Calculated properties

With HSE, we obtain for the point defect Cu_{Ti} in rutile titania [P42/mnm] (charge -1, spin 1, about D2h symmetry, nucleus: Cu with 6 O at 1.99 Å, part of the defect and with the most spin) a net spin on the atom (in its Voronoi cell) of 1.094 electrons, a net s spin on the atom (in its PAW sphere) of -0.006 electrons, a net p spin on the atom (in its PAW sphere) of -0.011 electrons and a net d spin on the atom (in its PAW sphere) of 1.117 electrons.
With HSE, we obtain for the point defect Ta_{Hf} in o-hafnia [Pca21] (atoms exchanged with reservoirs of the pure elements) (remark: a hybrid suits this metal reservoir poorly; not checked against measurements) a formation energy with Fermi level in mid gap of 1.82 eV, a most stable charge with Fermi level in mid gap of 1 e, a formation energy with Fermi level at valence band top (charge +1) of -1.22 eV, a formation energy with Fermi level at valence band top (charge 0) of 3.46 eV, a formation energy with Fermi level at valence band top (charge -1) of 8.63 eV and a formation energy with Fermi level at valence band top (charge -3) of 19.26 eV.
Calculations on the Ga_{Si}–Mn_{i} pair in silicon-I (lowest-energy structure taken separately for each charge) with r²SCAN yield a lowest principal value of the elastic dipole (positive if it expands the crystal) (charge 0) of 3.8 eV, a middle principal value of the elastic dipole (positive if it expands the crystal) (charge 0) of 4.9 eV and a highest principal value of the elastic dipole (positive if it expands the crystal) (charge 0) of 5.0 eV.
Calculations on SiHI3 adsorbed on Si-terminated ZrSi2(021) (axes c < a < b) with detailed balance with unit sticking on optB88-vdW//rev-vdW-DF2 (remark: the same calculation in rev-vdW-DF2 missed its lab check on binding energies; some starts fell apart, so it may be short-lived) yield a log10 of the desorption rate constant in s⁻¹ (200 °C) of 8.7, a log10 of the desorption rate constant in s⁻¹ (300 °C) of 10.1 and a log10 of the desorption rate constant in s⁻¹ (400 °C) of 11.0.
Calculations on gaseous Rh(SiH3)2Cp(CO) with ωB97X-D3(BJ) yield a dipole moment of 3.61 D.
With HSE06 on r²SCAN geometries, we obtain for an extra Ni atom in organosilicate glass (SiCOH) with two methyl groups to three Si (charge 0, mean over cells) (remark: not checked against measurements; the glass is a bond-switching model; a saddle is unconfirmed) a barrier to migrate 10 Å from its lowest site of 1.28 eV.
Calculations on B on As's site in zinc-blende AlAs [F-43m] (charge -2) with GGA-PBEsol yield an on-site force constant of B (in any direction) of 14.2 eV/Å².
Calculations on the reaction S(surface) + H2O(g) → O(surface) + H2S(g) on 2D MoS2 (one monolayer thick) after swapping 0.7 S atoms per square nanometre for O (1.40 nm² supercell) with rev-vdW-DF2//r²SCAN+rVV10 (remark: not checked against measurements) yield a mean reaction energy (from zero up to this coverage) of 1.11 eV.
Calculations on NMe3 adsorbed on α-cristobalite SiO2(101) with 4.9 single silanols per nm² (adsorbed without dissociation, 0.61/nm²) with ωB97M-V//r²SCAN+rVV10 (remark: the same calculation in r2SCAN+rVV10 missed its lab check) yield an adsorption energy (negative if bound) of -0.81 eV.
With ωB97X-D3(BJ), we obtain for gaseous Ni(CO)3(PF3)⁻ (doublet, anion of: tricarbonyl(trifluorophosphine)nickel) a zero-point energy of 0.869 eV.
Calculations on In segregated at the Σ9 (221)[1-10] symmetric tilt grain boundary in bcc Mo (solute concentration at the boundary of 1 atom/0.89 nm²) with r²SCAN (remark: only its sign was checked against measurements) yield a Rice-Wang change in the work of separation per solute atom (negative if embrittling) (solute left where the cleavage finds it) of -0.96 eV and a change in the work of separation per area (solute left where the cleavage finds it) of -0.17 J/m².
Calculations on a cluster of 3 Co atoms on a WSe2 monolayer (lowest total energy among the structures sampled, no cluster-surface reaction) with r²SCAN+rVV10 (remark: this method missed its lab check; an atom lies within the surface; rests on an intact structure that is metastable against reacting with the surface) yield an energy to detach one atom as an isolated adatom of 0.84 eV.
Calculations on the point defect O_{i} in ordered Hf0.5Zr0.5O2 [Pc] (polar orthorhombic phase, Hf and Zr in alternate (001) planes, charge -1, spin 1/2, about C1 symmetry, nucleus: Hf with 7 O at 2.06 to 2.22 Å, 2.07 Å from the atom with the most spin) with r²SCAN on HSE06 geometries (remark: this charge is never the stable one; the isotropic part lacks core polarization) yield an isotropic ¹⁷⁷Hf hyperfine coupling a of -10.7 MHz and an axial ¹⁷⁷Hf hyperfine coupling b (A∥ = a + 2b) of -0.42 MHz.
Calculations on one CO molecule in SiOCN (amorphous, 11 at% H, model formula Si40O40N18C10H14) (in the ring of 7 Si, 2 N and 5 O forming one cell's limiting constriction, whose centre lies 1.76 Å from the nearest atom of the undistorted network, shortest contact 2.35 Å for C···O) with transition-state theory on r²SCAN+rVV10 (remark: not checked against measurements; the glass is a bond-switching model; for the intact gas, which may also react with the glass; uncertain by an order of magnitude or more; a real film may be far more permeable) yield a log10 of the permeability in mol/(m s Pa) (that cell's, dilute gas, 25 °C) of -48.7, a log10 of the permeability in mol/(m s Pa) (that cell's, dilute gas, 200 °C) of -36.6 and a log10 of the permeability in mol/(m s Pa) (that cell's, dilute gas, 400 °C) of -30.4.
Calculations on O in an interstitial site at the intrinsic (111) stacking fault in iridium [Fm-3m] with PBEsol on r²SCAN geometries (remark: not checked against measurements) yield a segregation energy (on the lowest site in the fault, negative if bound) of -0.047 eV.
Calculations on the reaction Ru(tmm)(CO)3 → Ru(tmm)(CO)2* + CO* (Ru(tmm)(CO)3 = tricarbonyl(trimethylenemethane)ruthenium) at a full inhibitor layer of ethanol (bound by EtOH → C2H5O* + ½ H2; 6.7 per nm²), less one molecule per cell, on clean TiN (100) facet (surface cell area 1.78 nm²) with r²SCAN+rVV10 (remark: not checked against measurements) yield a transition-state energy (relative to the separated reactants) of 0.97 eV, an activation barrier (from the adsorbed state) of 1.57 eV, a shift of the transition-state energy by the inhibitor (inhibited less uninhibited surface, each at its best site) of 1.74 eV and a reaction energy (from the separated reactants to the adsorbed products) of 0.80 eV.